- GaAlBN3 [Imm2]: DFT (r2SCAN) calculated minimum direct energy gap 3.951 eV
- Sr₂Li₂PAs [P6̄m2]: HLE16 calculated minimum direct energy gap 2.030 eV
- HfZrSnSe6 [P312], -0.5% biaxial strain in the (0001) plane: mBEEF calculated minimum direct energy gap 0.697 eV
- hexagonal zinc selenide: hybrid DFT (HSE06) calculated minimum direct energy gap 2.475 eV [expt.: band gap = 2.8 eV (wurtzite)]
- HfBa₂S₂Se₂ [I4/mmm], +2.4% biaxial strain in the (001) plane, other dimensions held: DD-r2SCANH calculated minimum direct energy gap 1.964 eV
- palmierite-type strontium orthovanadate, -3% biaxial strain in the (10-10) plane: optB88-vdW calculated minimum direct energy gap 3.863 eV [expt.: unstrained Sr3V2O8 (rhombohedral, R-3m): optical gap = 3.85 eV (fundamental absorption boundary, optical absorption)]
- Mg5S3SeTe [Imm2], +4.5% shear strain between [100] and [010]: CAM-B3LYP calculated minimum direct energy gap 5.593 eV, strain-induced change in total energy 2.228 meV/atom, shear stress component 0.630 GPa
- MgSrS₂O₈ [P3̄m1], on the lattice of CaMgS2O8: hybrid DFT (HSE06) calculated minimum direct energy gap 8.143 eV
- TiSi₂C₃ [P3m1]: DFT (r2SCAN) calculated minimum direct energy gap 1.386 eV
- In₂ScN₃ [Immm]: DFT (LDA) calculated minimum direct energy gap 1.340 eV
- Al₃InP₃Sb [Amm2]: DFT (r2SCAN) calculated minimum direct energy gap 0.473 eV
- CaSiSeO₆ [P312]: DFT (r2SCAN) calculated minimum direct energy gap 4.134 eV
- chalcopyrite ZnSiAs2 [I-42d], at 6 GPa: DFT (LDA) calculated minimum direct energy gap 0.888 eV [expt.: ZnSiAs2 (I-42d) at ambient pressure: smallest direct gap = 2.13 eV (300 K, A transition, electroreflectance)]
- YSH [P-6m2], +0.8% biaxial strain in the (11-20) plane: mBJ calculated minimum direct energy gap 2.938 eV
- Sc₅LaO₉ [Cm], -2.4% uniaxial strain along [010]: CAM-B3LYP+SOC calculated minimum direct energy gap 8.089 eV
- Sc₂CsRbSe₄ [P6̄m2], on the lattice of RbCsSc2S4: MN12-SX calculated minimum direct energy gap 2.845 eV